Relaxed structures from a DFT study of interstitial H near the interface of nitrided SiO2 on Si0.75Ge0.25(110) strained to Si

They can include metastable forms and reference structures, such as a clean host or a free molecule. Learned potentials proposed many of the starting structures, and made any amorphous part.

A periodic cell (Ge24H5N8O68Si131, charge -1), relaxed in HSE06:
236
Lattice="10.8886 0 0 0 11.5491 0 -0.7137 -0.4219 31.6983" pbc="T T T"
Si 1.362 7.778 0.542
Si 2.527 5.645 0.694
Si 7.759 1.766 0.871
Si 7.972 5.508 0.931
Si 6.708 7.489 0.912
Si 2.828 9.542 0.9
Si 6.555 11.331 0.94
Si 7.976 9.45 1.041
Si 1.258 11.351 1.007
Si 2.357 1.889 1.074
Si 1.078 3.857 1.106
Si 6.523 3.696 1.159
Ge 10.809 7.607 2.624
Si 9.322 1.781 2.712
Si 3.788 5.726 2.745
Si 9.329 5.697 2.828
Si 3.8 1.748 2.925
Ge 5.321 7.536 2.866
Si 3.974 9.502 2.905
Si 9.363 9.514 2.907
Si 5.236 11.431 2.883
Si 10.727 11.422 2.894
Ge 5.11 3.749 3.012
Si 10.602 3.756 2.951
Si 7.963 1.811 4.676
Si 2.509 5.678 4.722
Si 1.146 7.57 4.729
Si 1.155 3.762 4.798
Si 6.643 3.758 4.835
Si 8 5.687 4.782
Ge 2.529 9.499 4.805
Ge 7.982 9.507 4.848
Si 6.602 11.464 4.786
Ge 2.478 1.788 4.872
Si 6.617 7.555 4.856
Si 1.102 11.413 4.855
Ge 9.295 1.794 6.683
Si 3.902 5.662 6.653
Si 9.338 5.704 6.708
Si 10.697 7.605 6.691
Ge 3.929 1.821 6.808
Si 5.303 3.772 6.753
Ge 10.713 3.767 6.763
Si 5.247 7.587 6.753
Si 3.916 9.515 6.761
Si 9.329 9.499 6.808
Si 5.297 11.415 6.752
Si 10.671 11.4 6.767
Ge 2.542 5.671 8.632
Si 1.161 7.619 8.632
Ge 1.168 -0.113 8.708
Si 2.538 1.834 8.733
Si 7.957 1.807 8.674
Si 1.174 3.721 8.721
Si 6.613 3.728 8.682
Ge 7.972 5.684 8.664
Si 6.58 7.619 8.697
Si 2.559 9.495 8.68
Si 7.976 9.509 8.725
Si 6.628 11.428 8.692
Si 9.323 1.806 10.601
Si -0.171 3.697 10.636
Ge 5.247 3.75 10.634
Si 3.897 5.708 10.594
Ge 9.389 5.681 10.644
Si -0.145 7.646 10.605
Si 5.25 7.607 10.63
Si 3.86 9.483 10.636
Si 9.343 9.518 10.642
Si -0.208 -0.11 10.663
Ge 5.241 -0.118 10.658
Si 3.85 1.82 10.652
Si 7.967 1.809 12.523
Ge 2.498 5.688 12.523
Si 1.179 -0.112 12.565
Si 6.615 -0.087 12.63
Si 2.536 1.796 12.579
Si 1.157 3.703 12.566
Si 6.624 3.711 12.576
Ge 7.962 5.683 12.623
Si 6.569 7.615 12.57
Si 1.133 7.652 12.581
Si 2.538 9.532 12.577
Ge 7.991 9.521 12.623
Si 3.902 1.757 14.485
Ge 9.305 1.819 14.494
Si 5.258 3.672 14.462
Si -0.211 3.764 14.47
Ge 3.95 5.662 14.48
Si -0.211 7.623 14.529
Si 5.263 7.666 14.505
Si 3.912 9.579 14.496
Ge -0.149 -0.133 14.554
Si 5.319 -0.109 14.598
Si 9.358 5.689 14.561
Si 9.32 9.521 14.622
Si 1.173 3.688 16.327
Si 2.502 5.6 16.349
Si 2.573 1.82 16.392
Si 6.543 3.705 16.398
Ge 1.3 7.641 16.386
Si 6.658 7.708 16.394
Si 2.607 9.62 16.438
Si 1.175 -0.072 16.541
Ge 7.931 1.794 16.51
Ge 7.89 5.682 16.469
Si 8.048 9.575 16.617
Si 6.524 -0.152 16.677
Si 3.94 5.658 18.143
Si -0.162 3.819 18.232
Si 5.199 7.601 18.179
Si 5.183 3.702 18.273
Si 9.443 5.747 18.255
Si -0.006 7.554 18.345
Si 9.371 1.898 18.407
Si 3.82 9.445 18.45
Si -0.198 -0.026 18.528
Si 4.963 0.027 18.564
Si 3.529 1.957 18.559
Si 9.487 9.437 18.562
H 2.399 2.932 18.78
O 6.293 3.973 19.509
O 0.774 4.186 19.541
H 8.518 1.964 19.625
O 3.203 5.879 19.604
O 5.952 7.45 19.635
O 2.737 8.953 19.62
O 0.699 0.237 19.88
O 9.092 5.941 19.881
O 8.633 9.093 19.941
N 0.646 7.157 19.959
O 5.658 0.443 20.059
N 3.172 1.235 20.255
Si 1.861 8.121 20.716
Si 1.638 1.043 20.926
Si 10.287 6.38 20.924
Si 4.642 1.244 21.083
Si 1.012 3.981 21.122
Si 5.966 4.015 21.096
Si 3.44 5.714 21.195
Si 5.928 7.123 21.207
O 0.88 2.404 21.43
O 4.938 2.819 21.369
Si 8.532 8.493 21.448
N 5.181 5.548 21.498
O 2.488 4.474 21.619
O 1.13 9.275 21.604
O 7.437 7.325 21.671
N -0.229 4.955 21.843
O 7.312 3.573 21.909
N 2.841 7.203 21.864
O 9.827 7.618 21.882
O 5.181 8.29 22.057
O 1.8 0.182 22.283
O 8.25 9.783 22.364
O 8.245 0.935 22.54
O 4.753 0.608 22.561
Si 1.718 10.215 22.767
Si 3.838 8.157 22.935
Si 7.807 2.456 22.995
O 3.159 9.599 23.177
Si 8.074 11.046 23.326
Si 10.003 4.551 23.378
O 9.171 3.146 23.56
Si 5.567 0.768 23.939
O 8.986 5.697 23.894
O 6.508 2.131 23.972
O 6.611 11.076 24.031
O 0.78 10.197 24.055
O 0.465 4.488 24.289
O 4.237 7.615 24.421
O 9.151 10.861 24.504
O 6.739 6.856 24.743
O 4.455 0.694 25.13
Si 8.128 6.144 25.189
Si -0.305 10.559 25.152
Si 5.31 7.016 25.475
Si 0.905 5.187 25.662
O 0.751 6.819 25.659
O 4.772 5.57 25.901
O 0.082 0.356 25.977
H 7.817 4.988 26.04
O 8.999 7.242 25.988
O 2.373 4.644 26.08
O -0.311 9.284 26.157
Si -0.416 7.694 26.426
Si 4.162 -0.048 26.533
O 5.026 10.163 26.558
O -0.246 4.727 26.705
Si 3.815 4.719 26.843
O 5.528 7.763 26.913
O 2.645 11.044 26.936
O 4.663 3.348 27.067
Si -0.405 0.771 27.457
O 8.992 0.14 27.61
O 4.703 0.865 27.737
O -0.411 2.35 27.716
Si 5.643 9.182 27.662
O 7.174 9.644 27.898
O -0.277 7.428 28.016
Si -0.174 3.903 28.07
Si 4.854 2.342 28.322
O 3.562 5.354 28.317
Si 1.924 10.714 28.363
O 0.641 0.123 28.517
O 1.51 9.172 28.619
Si 8.224 10.654 28.582
O 1.27 4.163 28.722
O 9.613 4.507 29.085
O 4.828 9.211 29.093
O 6.212 2.304 29.202
Si 0.708 7.878 29.203
O 3.65 2.748 29.3
O 9.366 9.742 29.263
Si 2.322 5.217 29.357
O 1.764 6.711 29.508
O 2.981 11.035 29.562
O 7.442 -0.001 29.676
O 8.61 2.376 30.019
Si 7.26 1.524 30.192
Si 4.019 9.998 30.275
Si 9.143 3.827 30.468
H 2.703 0.987 30.717
N -0.082 8.043 30.738
Si 9.694 9.353 30.789
Si 3.436 3.111 30.856
N 2.656 4.655 30.944
O 8.095 4.796 31.22
O 4.997 10.874 31.209
O 3.141 9.065 31.274
N 2.617 1.739 31.393
O -0.496 3.508 31.41
H 5.108 7.117 31.414
O 4.88 3.339 31.516
O 8.303 8.944 31.47
O -0.552 10.67 31.488

A periodic cell (Ge24H5N8O68Si131, net moment 1 μB), relaxed in HSE06:
236
Lattice="10.8886 0 0 0 11.5491 0 -0.7137 -0.4219 31.6983" pbc="T T T"
Si 1.361 7.778 0.531
Si 2.523 5.642 0.689
Si 7.761 1.77 0.873
Si 7.966 5.512 0.935
Si 6.703 7.493 0.914
Si 2.824 9.545 0.893
Si 6.555 11.336 0.937
Si 7.973 9.452 1.038
Si 1.253 11.351 1.006
Si 2.353 1.888 1.08
Si 1.074 3.854 1.109
Si 6.519 3.697 1.155
Ge 10.806 7.606 2.62
Si 9.32 1.781 2.716
Si 3.783 5.723 2.745
Si 9.326 5.696 2.833
Si 3.798 1.744 2.933
Ge 5.316 7.533 2.867
Si 3.971 9.499 2.901
Si 9.36 9.512 2.906
Si 5.235 11.429 2.882
Si 10.724 11.42 2.896
Ge 5.107 3.746 3.011
Si 10.6 3.755 2.957
Si 7.96 1.807 4.677
Si 2.506 5.675 4.724
Si 1.143 7.566 4.727
Si 1.154 3.758 4.803
Si 6.639 3.753 4.836
Si 7.997 5.682 4.786
Ge 2.527 9.495 4.803
Ge 7.979 9.502 4.849
Si 6.599 11.459 4.788
Ge 2.477 1.784 4.883
Si 6.614 7.55 4.858
Si 1.101 11.408 4.856
Ge 9.294 1.787 6.683
Si 3.9 5.655 6.655
Si 9.337 5.696 6.712
Si 10.695 7.599 6.692
Ge 3.926 1.814 6.825
Si 5.3 3.764 6.756
Ge 10.712 3.759 6.768
Si 5.245 7.58 6.756
Si 3.913 9.507 6.761
Si 9.328 9.493 6.81
Si 5.294 11.408 6.755
Si 10.669 11.394 6.768
Ge 2.539 5.662 8.634
Si 1.158 7.609 8.635
Si 7.956 1.798 8.674
Si 1.173 3.712 8.729
Si 6.612 3.718 8.684
Ge 7.97 5.674 8.667
Si 6.58 7.611 8.7
Si 2.557 9.486 8.681
Si 7.975 9.501 8.729
Ge 1.168 11.428 8.71
Si 6.628 11.419 8.693
Si 2.537 1.825 8.759
Si 9.321 1.795 10.601
Si -0.172 3.685 10.643
Ge 5.247 3.739 10.638
Si 3.897 5.697 10.594
Ge 9.386 5.668 10.647
Si -0.149 7.633 10.608
Si 5.252 7.595 10.633
Si 3.862 9.471 10.636
Si 9.342 9.509 10.646
Si -0.208 -0.118 10.664
Ge 5.24 -0.13 10.66
Si 3.851 1.809 10.687
Si 7.964 1.794 12.522
Ge 2.499 5.676 12.523
Si 1.185 -0.124 12.563
Si 6.613 -0.102 12.631
Si 2.537 1.788 12.629
Si 1.157 3.694 12.574
Si 6.618 3.692 12.582
Ge 7.96 5.664 12.628
Si 1.134 7.639 12.58
Si 6.57 7.599 12.575
Si 2.539 9.517 12.574
Ge 7.991 9.505 12.627
Ge -0.149 -0.148 14.54
Ge 9.313 1.805 14.482
Si 5.255 3.665 14.476
Si -0.206 3.751 14.479
Ge 3.946 5.651 14.482
Si -0.203 7.604 14.531
Si 5.261 7.652 14.509
Si 3.905 9.559 14.498
Si 5.309 -0.126 14.597
Si 3.898 1.75 14.563
Si 9.363 5.678 14.561
Si 9.327 9.503 14.622
Si 1.158 3.668 16.355
Si 6.587 3.703 16.376
Si 2.517 5.564 16.363
Ge 1.29 7.593 16.402
Si 6.657 7.703 16.396
Si 2.584 9.58 16.43
Si 2.515 1.756 16.465
Ge 7.953 1.784 16.502
Ge 7.907 5.687 16.472
Si 6.561 -0.166 16.637
Si 1.133 -0.136 16.554
Si 8.069 9.547 16.623
Si 3.956 5.666 18.158
Si 5.22 7.613 18.195
Si -0.193 3.799 18.253
Si 5.309 3.772 18.289
Si 9.426 5.735 18.281
Si 9.351 1.872 18.422
Si -0.006 7.524 18.368
Si 3.774 9.416 18.444
Si -0.228 -0.057 18.53
Si 5.027 -0.07 18.514
Si 3.487 2.203 18.58
Si 9.482 9.405 18.582
H 2.565 3.348 18.801
O 6.392 4.043 19.527
H 8.49 1.931 19.634
O 0.751 4.129 19.564
O 3.213 5.862 19.613
O 2.725 8.932 19.63
O 5.946 7.484 19.66
O 0.716 0.229 19.846
O 9.081 5.919 19.907
O 5.653 0.494 19.962
N 0.644 7.123 19.98
O 8.627 9.064 19.955
N 3.178 1.315 20.119
Si 1.848 8.099 20.737
Si 1.663 1.041 20.866
Si 10.279 6.352 20.95
Si 4.645 1.293 21.003
Si 1.005 3.96 21.149
Si 6 4.056 21.107
Si 3.439 5.707 21.21
Si 5.915 7.151 21.235
O 4.94 2.861 21.272
O 0.916 2.373 21.441
N 5.183 5.564 21.509
Si 8.539 8.485 21.473
O 2.487 4.461 21.623
O 1.119 9.266 21.602
O 7.423 7.339 21.702
O 7.308 3.57 21.939
N -0.238 4.925 21.864
N 2.832 7.19 21.879
O 9.825 7.595 21.9
O 5.15 8.312 22.071
O 1.97 0.147 22.161
O 8.289 9.788 22.37
O 4.749 0.643 22.469
O 8.247 0.929 22.556
Si 1.718 10.23 22.743
Si 7.8 2.443 23.021
Si 3.817 8.144 22.969
O 3.105 9.565 23.239
Si 8.058 11.039 23.34
Si 9.997 4.534 23.414
O 9.161 3.131 23.591
Si 5.527 0.753 23.887
O 8.98 5.683 23.91
O 0.693 10.377 23.945
O 6.475 2.11 23.957
O 6.558 11.051 23.957
O 0.467 4.471 24.305
O 4.238 7.591 24.435
O 9.08 10.857 24.566
O 6.748 6.868 24.75
O 4.407 0.657 25.063
Si -0.328 10.612 25.138
Si 8.146 6.18 25.208
Si 5.322 7.012 25.494
O 0.774 6.822 25.633
Si 0.918 5.189 25.67
O 4.794 5.563 25.912
O 9.033 7.311 25.937
O 0.057 0.401 25.967
O 2.387 4.649 26.078
H 7.851 5.055 26.104
O -0.217 9.306 26.093
Si -0.375 7.725 26.393
Si 4.144 -0.059 26.496
O 5.016 10.158 26.53
O -0.238 4.753 26.716
Si 3.826 4.719 26.852
O 5.533 7.768 26.922
O 2.63 11.038 26.913
O 4.666 3.347 27.067
Si -0.415 0.795 27.462
O 8.99 0.15 27.615
O 4.695 0.869 27.681
O -0.424 2.373 27.724
Si 5.638 9.198 27.656
O 7.166 9.669 27.886
O -0.258 7.459 27.983
Si -0.172 3.921 28.08
Si 4.843 2.328 28.313
O 3.572 5.355 28.323
Si 1.923 10.726 28.353
O 0.642 0.137 28.503
O 1.516 9.186 28.625
Si 8.223 10.661 28.585
O 1.281 4.165 28.717
O 9.627 4.532 29.103
O 4.824 9.23 29.084
O 6.194 2.275 29.198
Si 0.711 7.887 29.194
O 3.641 2.73 29.295
O 9.362 9.738 29.256
Si 2.326 5.222 29.358
O 1.763 6.715 29.496
O 2.986 11.056 29.545
O 7.453 -0.002 29.692
O 8.589 2.4 30
Si 7.257 1.527 30.193
Si 4.015 10.015 30.267
Si 9.138 3.837 30.472
H 2.693 0.988 30.722
N -0.085 8.041 30.727
Si 9.691 9.351 30.784
Si 3.434 3.106 30.852
N 2.657 4.652 30.942
O 8.095 4.809 31.228
O 4.994 10.884 31.207
O 3.133 9.082 31.265
N 2.616 1.738 31.401
O -0.513 3.489 31.421
H 5.1 7.12 31.419
O 4.88 3.335 31.509
O 8.303 8.94 31.471
O -0.554 10.668 31.485

A periodic cell (Ge48H9N16O136Si262, charge +1), relaxed in HSE06:
471
Lattice="10.8886 11.5491 0 -10.8886 11.5491 0 -0.7137 -0.4219 31.6983" pbc="T T T"
Si 1.354 7.777 0.53
Si 1.354 19.326 0.526
Si 2.521 5.644 0.692
Si 2.52 17.193 0.688
Si -2.926 5.513 0.934
Si -4.192 7.493 0.916
Si 6.697 7.491 0.915
Si -8.073 9.543 0.894
Si 2.815 9.544 0.896
Si -4.339 11.334 0.94
Si 6.549 11.334 0.941
Si -3.134 13.317 0.875
Si 7.753 13.318 0.876
Si -2.925 17.06 0.931
Si -2.921 9.451 1.04
Si 7.967 9.451 1.04
Si -9.641 11.351 1.006
Si 1.247 11.352 1.006
Si 1.069 3.858 1.107
Si -8.545 13.438 1.08
Si 2.344 13.439 1.08
Si 1.069 15.408 1.106
Si -4.373 15.246 1.157
Si 6.514 15.247 1.157
Ge -0.091 7.607 2.623
Ge -0.09 19.156 2.621
Si -1.578 1.781 2.72
Si 3.782 5.723 2.748
Si -1.577 13.33 2.72
Si 3.78 17.272 2.746
Si -1.569 5.696 2.835
Si -1.569 17.245 2.833
Ge -5.579 7.537 2.871
Ge 5.311 7.536 2.871
Si -6.927 9.499 2.905
Si -1.535 9.514 2.909
Si 3.963 9.499 2.905
Si -5.664 11.429 2.884
Si -0.172 11.423 2.897
Si 5.225 11.429 2.885
Si 10.716 11.422 2.896
Si -7.101 13.293 2.937
Si 3.787 13.293 2.938
Si -1.535 21.062 2.909
Si -0.297 3.755 2.956
Ge -5.787 15.293 3.012
Si -0.297 15.304 2.955
Ge 5.099 15.294 3.011
Si 2.499 5.675 4.725
Si 1.135 7.567 4.729
Si -2.941 13.358 4.683
Si 7.948 13.358 4.683
Si 2.498 17.225 4.724
Si 1.134 19.116 4.729
Si 1.145 3.759 4.804
Si -2.903 5.683 4.787
Ge -8.372 9.496 4.808
Ge 2.518 9.497 4.808
Si -4.3 11.461 4.793
Si 6.589 11.461 4.794
Si -4.26 15.303 4.841
Si 1.145 15.308 4.804
Si 6.627 15.303 4.84
Si -2.902 17.232 4.787
Si -4.282 7.554 4.861
Si 6.607 7.554 4.862
Ge -2.918 9.506 4.851
Ge 7.971 9.506 4.852
Si -9.797 11.409 4.859
Si 1.092 11.409 4.859
Ge -8.421 13.334 4.889
Ge 2.467 13.334 4.89
Ge -1.606 1.786 6.688
Si -1.563 5.697 6.713
Si 3.889 5.658 6.659
Si -0.205 7.599 6.692
Ge -1.606 13.336 6.687
Si -1.563 17.247 6.715
Si 3.889 17.207 6.659
Si -0.205 19.148 6.694
Ge -0.189 3.76 6.768
Si -5.654 7.582 6.759
Si 5.235 7.582 6.76
Si -6.986 9.509 6.767
Si -1.571 9.495 6.813
Si 3.903 9.51 6.767
Si -5.606 11.411 6.762
Si -0.23 11.395 6.771
Si 5.283 11.411 6.763
Si 10.659 11.395 6.771
Ge -6.974 13.364 6.835
Ge 3.914 13.364 6.836
Si -5.602 15.315 6.761
Ge -0.188 15.309 6.768
Si 5.286 15.315 6.76
Si -1.571 21.043 6.815
Ge 2.524 5.666 8.637
Si 1.143 7.614 8.636
Ge 2.524 17.215 8.637
Si 1.142 19.162 8.64
Si 1.16 3.714 8.73
Ge -2.932 5.676 8.668
Si -4.321 7.614 8.704
Si 6.568 7.614 8.705
Si -8.346 9.488 8.687
Si -2.927 9.505 8.731
Si 2.543 9.489 8.687
Si 7.963 9.504 8.734
Ge -9.733 11.43 8.714
Si -4.274 11.423 8.702
Ge 1.155 11.431 8.714
Si 6.616 11.423 8.703
Si -2.944 13.35 8.68
Si 7.945 13.35 8.68
Si -4.287 15.269 8.688
Si 1.159 15.264 8.731
Si 6.601 15.268 8.687
Ge -2.931 17.226 8.671
Si -8.365 13.376 8.771
Si 2.524 13.377 8.773
Si -1.581 1.796 10.611
Si -0.185 3.686 10.644
Ge -1.516 5.669 10.648
Si 3.886 5.698 10.595
Si -5.653 7.597 10.638
Si -0.168 7.639 10.607
Si 5.236 7.597 10.639
Si -7.044 9.473 10.644
Si 3.847 9.474 10.643
Si -1.581 13.348 10.611
Si -0.185 15.237 10.645
Ge -5.657 15.288 10.639
Ge 5.231 15.288 10.639
Si 3.884 17.247 10.596
Si -0.166 19.187 10.615
Si -0.221 -0.117 10.668
Si -1.565 9.516 10.652
Ge -5.665 11.42 10.67
Si -0.222 11.433 10.668
Ge 5.226 11.421 10.672
Si -7.051 13.36 10.703
Si 3.837 13.359 10.704
Ge -1.516 17.219 10.653
Si -1.565 21.063 10.655
Ge 2.485 5.677 12.523
Si -2.945 13.349 12.53
Si 7.946 13.347 12.531
Ge 2.486 17.228 12.526
Si 1.148 3.692 12.572
Ge -2.951 5.668 12.623
Si -4.337 7.604 12.58
Si 1.126 7.64 12.572
Si 6.554 7.604 12.581
Si -8.361 9.518 12.588
Ge -2.926 9.516 12.63
Si 2.529 9.521 12.587
Ge 7.966 9.515 12.637
Si -9.718 11.425 12.569
Si 1.171 11.428 12.568
Si -4.291 15.248 12.586
Si 1.147 15.243 12.573
Si 6.598 15.243 12.585
Ge -2.946 17.219 12.634
Si 1.122 19.188 12.585
Si -4.304 11.461 12.652
Si 6.587 11.458 12.654
Si -8.364 13.334 12.651
Si 2.525 13.337 12.652
Ge -1.601 1.801 14.497
Si -0.232 3.746 14.461
Ge 3.931 5.663 14.484
Si -0.228 7.6 14.507
Si -5.635 7.652 14.52
Si 5.262 7.651 14.526
Si -6.991 9.563 14.513
Si 3.905 9.564 14.51
Ge -11.06 11.397 14.539
Ge -0.174 11.407 14.538
Ge -1.606 13.358 14.497
Si -5.657 15.22 14.48
Si 5.229 15.217 14.476
Si -0.231 15.299 14.463
Ge 3.929 17.207 14.488
Si -0.216 19.149 14.533
Si -1.548 5.668 14.555
Si -1.573 9.5 14.61
Si -5.598 11.434 14.635
Si 5.294 11.44 14.64
Si -7.021 13.315 14.609
Si 3.863 13.314 14.612
Si -1.545 17.221 14.566
Si -1.575 21.041 14.621
Si 1.119 3.722 16.344
Si 1.11 15.28 16.349
Si 2.5 5.598 16.372
Ge 1.285 7.635 16.365
Si -4.238 7.674 16.411
Si 6.67 7.664 16.41
Si 2.587 9.616 16.445
Si -4.355 15.25 16.396
Si 6.524 15.232 16.396
Si 2.5 17.149 16.371
Ge 1.277 19.173 16.404
Ge -3.009 5.647 16.463
Si -8.3 9.6 16.451
Si -9.779 11.418 16.548
Si 1.107 11.431 16.548
Ge -2.963 13.342 16.522
Ge 7.935 13.341 16.525
Si -8.457 13.36 16.502
Si 2.429 13.373 16.508
Ge -2.972 17.196 16.5
Si -2.826 9.526 16.607
Si 8.074 9.52 16.628
Si -4.311 11.359 16.665
Si 6.588 11.353 16.665
Si 3.931 5.644 18.178
Si -5.673 7.569 18.212
Si 5.223 7.571 18.201
Si 3.921 17.194 18.182
Si -0.164 3.782 18.273
Si -1.478 5.694 18.264
Si -0.106 7.564 18.259
Si -5.675 15.262 18.301
Si -0.154 15.337 18.293
Si 5.208 15.269 18.305
Si -1.445 17.264 18.315
Si -1.539 1.873 18.441
Si 3.818 9.398 18.43
Si -7.14 13.33 18.437
Si 3.743 13.337 18.447
Si -1.55 13.44 18.433
Si -0.004 19.069 18.375
Si -7.09 9.387 18.455
Si -11.132 11.478 18.517
Si -0.241 11.512 18.52
Si 5.082 11.458 18.548
Si -1.454 9.451 18.593
Si -5.814 11.444 18.555
Si -1.413 20.939 18.591
O 0.907 4.088 19.527
O 0.949 15.53 19.517
O -4.551 15.555 19.507
O 6.331 15.552 19.514
O 3.157 5.852 19.645
H 1.313 6.254 19.596
O -8.147 8.917 19.643
O 2.758 8.899 19.628
O 3.2 17.403 19.645
H -2.381 1.947 19.665
O -4.926 7.456 19.672
O 5.941 7.473 19.674
H -2.395 13.481 19.657
O -10.157 11.761 19.81
O 0.718 11.791 19.823
O -1.832 5.909 19.891
N 0.711 7.019 19.935
O -2.322 9.097 19.948
O -1.821 17.49 19.927
N 0.654 18.658 19.983
O -2.267 20.603 19.965
O -5.265 11.963 20.075
O 5.626 11.953 20.074
N -7.731 12.969 20.096
N 3.16 12.961 20.106
Si 1.862 19.633 20.746
Si 1.92 8.112 20.764
Si -9.224 12.584 20.825
Si 1.661 12.61 20.843
Si -0.67 6.29 20.96
Si -6.276 12.848 21.037
Si 4.618 12.836 21.042
Si -0.602 17.904 20.955
Si 1.035 3.912 21.145
Si 1.053 15.479 21.14
Si -4.883 15.584 21.099
Si 5.997 15.587 21.108
Si 3.46 5.678 21.245
Si -4.964 7.133 21.248
Si 5.92 7.151 21.248
Si 3.45 17.245 21.238
O -5.95 14.411 21.305
O 4.957 14.391 21.322
O 0.881 2.34 21.435
N -5.692 5.551 21.522
Si -2.367 8.498 21.459
O 0.907 13.903 21.489
N -5.696 17.102 21.507
Si -2.345 20.031 21.486
O 1.099 9.236 21.569
O 1.124 20.798 21.606
O 2.493 4.441 21.656
O -3.445 7.327 21.71
O 2.515 15.989 21.656
O -3.468 18.893 21.725
N -0.239 4.88 21.828
O -1.027 7.623 21.789
N -0.218 16.447 21.813
O -3.556 3.573 21.915
N 2.837 7.165 21.901
O -3.562 15.107 21.91
N 2.842 18.73 21.897
O -1.057 19.14 21.911
O -5.723 8.297 22.083
O 5.135 8.303 22.08
O -8.886 11.678 22.102
O 1.991 11.658 22.095
O -2.576 9.774 22.392
O 8.292 9.788 22.376
O -6.217 12.23 22.519
O 4.675 12.203 22.519
O -2.635 12.464 22.544
O 8.249 12.48 22.543
Si -9.158 10.232 22.728
Si 1.69 10.224 22.718
Si -3.093 2.44 23.007
Si -7.061 8.141 22.981
Si 3.82 8.136 23.001
Si -3.077 13.982 23.003
O 3.057 9.535 23.238
O -7.775 9.564 23.236
Si -2.842 11.039 23.344
Si 8.057 11.045 23.338
Si -0.889 4.514 23.408
Si -0.876 16.068 23.377
O -1.731 3.125 23.592
O -1.71 14.664 23.561
O -1.893 5.696 23.853
O -10.184 10.426 23.921
O 0.633 10.399 23.882
O -4.355 11.052 23.924
O 6.552 11.063 23.943
Si -5.375 12.316 23.9
Si 5.515 12.312 23.901
O -4.401 13.659 23.942
O 6.47 13.667 23.939
O -1.907 17.214 23.859
O 0.477 4.478 24.28
O 0.476 16.03 24.276
O -6.64 7.592 24.446
O 4.247 7.592 24.458
O -1.84 10.862 24.586
O 9.085 10.87 24.558
O -4.135 6.85 24.741
O -4.136 18.394 24.744
Si -0.345 10.611 25.125
O -6.463 12.223 25.1
O 4.422 12.215 25.098
Si -0.319 22.17 25.124
Si -2.728 6.167 25.173
Si -2.723 17.71 25.172
Si -5.557 7 25.501
Si 5.339 6.996 25.51
O 0.79 6.807 25.624
O 0.794 18.363 25.623
Si 0.928 5.175 25.664
Si 0.927 16.73 25.654
O 4.797 5.55 25.914
O -6.087 5.551 25.915
O -1.839 7.293 25.906
O -1.835 18.846 25.89
O 0.061 0.4 25.969
H -2.998 5.017 26.042
O -0.203 9.29 26.049
O 0.061 11.937 25.958
O 2.394 4.627 26.063
O 2.394 16.181 26.059
H -3.002 16.58 26.065
O -0.203 20.848 26.051
Si -0.363 7.714 26.377
Si -0.362 19.269 26.368
O -5.878 10.147 26.537
O 5.006 10.14 26.538
Si -6.737 11.489 26.521
Si 4.152 11.487 26.522
O -0.237 4.734 26.696
O -0.233 16.291 26.695
Si 3.826 16.253 26.847
Si 3.827 4.703 26.853
O -5.337 7.759 26.923
O 5.553 7.755 26.931
O -8.256 11.047 26.925
O 2.632 11.046 26.923
O -6.222 14.88 27.071
O 4.664 14.879 27.067
Si -0.417 0.789 27.463
Si -0.417 12.338 27.453
O -1.897 11.687 27.603
O 8.988 11.692 27.609
O -0.432 2.368 27.72
Si -5.25 9.19 27.662
Si 5.638 9.189 27.666
O -6.178 12.403 27.713
O 4.713 12.402 27.711
O -0.435 13.917 27.702
O -3.724 9.666 27.889
O 7.162 9.669 27.891
O -0.26 7.46 27.967
O -0.267 19.016 27.962
Si -0.18 3.916 28.073
Si -0.178 15.464 28.064
O 3.563 5.347 28.316
Si -6.039 13.872 28.328
Si 4.849 13.873 28.324
O 3.562 16.893 28.314
Si -8.969 10.724 28.36
Si 1.919 10.727 28.359
O -10.251 11.685 28.507
O 0.639 11.689 28.5
O -9.38 9.184 28.619
O 1.505 9.187 28.619
Si -2.666 10.66 28.585
Si 8.22 10.662 28.588
O 1.272 4.165 28.708
O 1.273 15.703 28.707
O -1.273 4.531 29.088
O -6.068 9.221 29.087
O 4.819 9.22 29.09
O -1.272 16.075 29.084
Si 0.704 7.886 29.189
O -4.688 13.836 29.211
O 6.201 13.837 29.206
Si 0.7 19.433 29.182
O -1.528 9.736 29.255
O -7.248 14.278 29.3
O 3.642 14.275 29.299
Si 2.315 16.763 29.35
O -1.531 21.286 29.256
Si 2.318 5.219 29.355
O 1.757 6.713 29.484
O 1.747 18.255 29.477
O -7.908 11.048 29.554
O 2.98 11.049 29.553
O -3.432 11.551 29.688
O 7.453 11.552 29.692
O -2.291 2.399 30.012
O -2.288 13.945 30.009
Si -3.624 13.077 30.199
Si 7.261 13.079 30.199
Si -6.876 10.007 30.272
Si 4.01 10.008 30.274
Si -1.753 3.845 30.469
Si -1.751 15.392 30.465
N -0.091 8.036 30.722
H -8.191 12.534 30.73
H 2.701 12.534 30.733
N -0.092 19.584 30.719
Si -1.203 9.348 30.784
Si -1.203 20.897 30.783
N 2.646 4.652 30.939
Si -7.46 14.656 30.855
Si 3.43 14.657 30.854
N 2.645 16.2 30.936
O -2.8 4.813 31.225
O -5.896 10.877 31.209
O 4.991 10.878 31.21
O -2.799 16.359 31.221
O -7.758 9.075 31.27
O 3.127 9.076 31.27
O -0.506 3.517 31.413
H -5.798 7.115 31.422
H 5.09 7.115 31.422
N -8.276 13.287 31.405
N 2.616 13.288 31.406
O -0.506 15.065 31.412
O -2.591 8.941 31.472
O -0.557 10.664 31.484
O -6.017 14.892 31.516
O 4.873 14.895 31.513
O -2.59 20.489 31.473
O -0.557 22.213 31.485
